{"compound": "Si2 adsorbed on the Ru(10-15) surface", "method": "r2SCAN+rVV10//rev-vdW-DF2", "remark": "the same calculation in rev-vdW-DF2 missed its lab check; an adsorbate's atoms are at most weakly bonded to each other", "formation energy (against SiH4(g) and H2(g)) [eV]": -4.58}